At the collision-limit rate theory on PW6B95-D3(BJ)//ωB97X-D3(BJ) level, the gas-phase protolysis Co(acac)2 + N2H4 → Co(NH2NH)(acac) + Hacac (Hacac: acetylacetone (enol), acac: acetylacetonate) (remark: the same calculation in ωB97M-V missed its lab check on rates; no saddle was found, and the real rate may be far lower; a ground state's spin is unsure) shows a log10 of the upper-bound bimolecular rate constant in cm³/(molecule·s) at 100 °C (high-pressure limit) of -26.6, a log10 of the upper-bound bimolecular rate constant in cm³/(molecule·s) at 200 °C (high-pressure limit) of -22.4, a log10 of the upper-bound bimolecular rate constant in cm³/(molecule·s) at 300 °C (high-pressure limit) of -19.7 and a log10 of the upper-bound bimolecular rate constant in cm³/(molecule·s) at 400 °C (high-pressure limit) of -17.7.
At the collision theory for hard spheres 5 Å across level, the gas-phase abstraction TaCl5 + H → TaCl4 + HCl (remark: not checked against measurements; no saddle was found, and the real rate may be far lower) shows a log10 of the upper-bound bimolecular rate constant in cm³/(molecule·s) at 100 °C (high-pressure limit) of -8.7, a log10 of the upper-bound bimolecular rate constant in cm³/(molecule·s) at 200 °C (high-pressure limit) of -8.6, a log10 of the upper-bound bimolecular rate constant in cm³/(molecule·s) at 300 °C (high-pressure limit) of -8.6 and a log10 of the upper-bound bimolecular rate constant in cm³/(molecule·s) at 400 °C (high-pressure limit) of -8.5.
According to collision-limit rate theory on PW6B95-D3(BJ)//ωB97X-D3(BJ), RhH(CO)3 + SiH4 → RhH2(SiH3)(CO)3 (gas phase, oxidative addition) (remark: the same calculation in ωB97M-V missed its lab check on rates; no saddle was found, and the real rate may be far lower; may be far slower at low pressure) has a log10 of the upper-bound bimolecular rate constant in cm³/(molecule·s) at 100 °C (high-pressure limit) of -9.4, a log10 of the upper-bound bimolecular rate constant in cm³/(molecule·s) at 200 °C (high-pressure limit) of -9.6, a log10 of the upper-bound bimolecular rate constant in cm³/(molecule·s) at 300 °C (high-pressure limit) of -10.0 and a log10 of the upper-bound bimolecular rate constant in cm³/(molecule·s) at 400 °C (high-pressure limit) of -10.4.
According to collision theory for hard spheres 5 Å across, the gas-phase reaction Al(CH3)3 + SiH3OSiOSiH3 → Al(Si(CH3)(OSiH3)2)(CH3)2 (second reactant: a molecular model of a twofold Si, which is a silylene; surface modeled: silica) (remark: not checked against measurements; no saddle was found, and the real rate may be far lower) has a log10 of the upper-bound bimolecular rate constant in cm³/(molecule·s) at 100 °C (high-pressure limit) of -9.5, a log10 of the upper-bound bimolecular rate constant in cm³/(molecule·s) at 200 °C (high-pressure limit) of -9.4, a log10 of the upper-bound bimolecular rate constant in cm³/(molecule·s) at 300 °C (high-pressure limit) of -9.4 and a log10 of the upper-bound bimolecular rate constant in cm³/(molecule·s) at 400 °C (high-pressure limit) of -9.4.
At the collision theory for hard spheres 5 Å across level, the gas-phase oxidative addition IrCp(CO) + HCl → IrHCpCl(CO) (remark: not checked against measurements; no saddle was found, and the real rate may be far lower; needs a change of spin, so may be far slower; may be far slower at low pressure) shows a common logarithm of an upper bound on the second-order rate constant in cm³/molecule/s (100 °C, singlet reaction path, infinite-pressure limit) of -9.4, a common logarithm of an upper bound on the second-order rate constant in cm³/molecule/s (200 °C, singlet reaction path, infinite-pressure limit) of -9.4, a common logarithm of an upper bound on the second-order rate constant in cm³/molecule/s (300 °C, singlet reaction path, infinite-pressure limit) of -9.3 and a common logarithm of an upper bound on the second-order rate constant in cm³/molecule/s (400 °C, singlet reaction path, infinite-pressure limit) of -9.3.
At the collision-limit rate theory on r²SCAN-D4//ωB97X-D3(BJ) level, the protonolysis reaction PtCl2(CO)2 + HN(CH3)2 → Pt(N(CH3)2)Cl(CO)2 + HCl in the gas phase (remark: the same calculation in ωB97M-V missed its lab check on rates; no saddle was found, and the real rate may be far lower) shows a log10 of the upper-bound bimolecular rate constant in cm³/(molecule·s) at 100 °C (high-pressure limit) of -21.9, a log10 of the upper-bound bimolecular rate constant in cm³/(molecule·s) at 200 °C (high-pressure limit) of -19.5, a log10 of the upper-bound bimolecular rate constant in cm³/(molecule·s) at 300 °C (high-pressure limit) of -18.0 and a log10 of the upper-bound bimolecular rate constant in cm³/(molecule·s) at 400 °C (high-pressure limit) of -16.8.
At the collision-limit rate theory on PW6B95-D3(BJ)//ωB97X-D3(BJ) level, the gas-phase protolysis Ni(acac)2 + CH3OH → Ni(CH3O)(acac) + Hacac (Hacac: acetylacetone (enol), acac: acetylacetonate) (remark: the same calculation in ωB97M-V missed its lab check on rates; no saddle was found, and the real rate may be far lower; a ground state's spin is unsure) shows a log10 of the upper-bound bimolecular rate constant in cm³/(molecule·s) at 100 °C (high-pressure limit) of -22.3, a log10 of the upper-bound bimolecular rate constant in cm³/(molecule·s) at 200 °C (high-pressure limit) of -19.3, a log10 of the upper-bound bimolecular rate constant in cm³/(molecule·s) at 300 °C (high-pressure limit) of -17.3 and a log10 of the upper-bound bimolecular rate constant in cm³/(molecule·s) at 400 °C (high-pressure limit) of -15.9.
According to collision-limit rate theory on CCSD(T)//ωB97X-D3(BJ), the gas-phase formation of NiH(CH2CHCH2) and BH2CH2CHCH2 from Ni(CH2CHCH2)2 and BH3 via ligand exchange (remark: not checked against measurements; no saddle was found, and the real rate may be far lower; a large T1 diagnostic) has a log10 of the upper-bound bimolecular rate constant in cm³/(molecule·s) at 100 °C (high-pressure limit) of -26.6, a log10 of the upper-bound bimolecular rate constant in cm³/(molecule·s) at 200 °C (high-pressure limit) of -22.3, a log10 of the upper-bound bimolecular rate constant in cm³/(molecule·s) at 300 °C (high-pressure limit) of -19.6 and a log10 of the upper-bound bimolecular rate constant in cm³/(molecule·s) at 400 °C (high-pressure limit) of -17.6.
At the collision-limit rate theory on PBE0-D3(BJ)//ωB97X-D3(BJ) level, the gas-phase formation of In(NH2NH)F2 and HF from InF3 and N2H4 by protonolysis (remark: the same calculation in ωB97M-V missed its lab check on rates; no saddle was found, and the real rate may be far lower; the pair may be trapped as a complex) shows a log10 of the upper-bound bimolecular rate constant in cm³/(molecule·s) at 100 °C (high-pressure limit) of -13.0, a log10 of the upper-bound bimolecular rate constant in cm³/(molecule·s) at 200 °C (high-pressure limit) of -12.2, a log10 of the upper-bound bimolecular rate constant in cm³/(molecule·s) at 300 °C (high-pressure limit) of -11.6 and a log10 of the upper-bound bimolecular rate constant in cm³/(molecule·s) at 400 °C (high-pressure limit) of -11.2.
According to collision-limit rate theory on PBE0-D3(BJ)//ωB97X-D3(BJ), the gas-phase formation of Zr(C2H5)F3 and Zn(C2H5)F from ZrF4 and Zn(C2H5)2 via ligand exchange (remark: not checked against measurements; no saddle was found, and the real rate may be far lower) has a log10 of the upper-bound bimolecular rate constant in cm³/(molecule·s) at 100 °C (high-pressure limit) of -22.4, a log10 of the upper-bound bimolecular rate constant in cm³/(molecule·s) at 200 °C (high-pressure limit) of -19.4, a log10 of the upper-bound bimolecular rate constant in cm³/(molecule·s) at 300 °C (high-pressure limit) of -17.5 and a log10 of the upper-bound bimolecular rate constant in cm³/(molecule·s) at 400 °C (high-pressure limit) of -16.1.
According to collision theory for hard spheres 5 Å across, the gas-phase abstraction Cu(iPr-amd) + Cl → Cu(CH3CH(CH2)NC(CH3)NCH(CH3)CH3) + HCl (iPr-amd: N,N'-diisopropylacetamidinate) (remark: not checked against measurements; no saddle was found, and the real rate may be far lower; the pair may be trapped as a complex) has a log10 of the upper-bound bimolecular rate constant in cm³/(molecule·s) at 100 °C (high-pressure limit) of -9.4, a log10 of the upper-bound bimolecular rate constant in cm³/(molecule·s) at 200 °C (high-pressure limit) of -9.3, a log10 of the upper-bound bimolecular rate constant in cm³/(molecule·s) at 300 °C (high-pressure limit) of -9.3 and a log10 of the upper-bound bimolecular rate constant in cm³/(molecule·s) at 400 °C (high-pressure limit) of -9.3.
At the collision-limit rate theory on CCSD(T)//ωB97X-D3(BJ) level, the gas-phase formation of TiHBr3 and AlH2Br from TiBr4 and AlH3 via ligand exchange (remark: not checked against measurements; no saddle was found, and the real rate may be far lower) shows a log10 of the upper-bound bimolecular rate constant in cm³/(molecule·s) at 100 °C (high-pressure limit) of -10.1, a log10 of the upper-bound bimolecular rate constant in cm³/(molecule·s) at 200 °C (high-pressure limit) of -9.7, a log10 of the upper-bound bimolecular rate constant in cm³/(molecule·s) at 300 °C (high-pressure limit) of -9.5 and a log10 of the upper-bound bimolecular rate constant in cm³/(molecule·s) at 400 °C (high-pressure limit) of -9.4.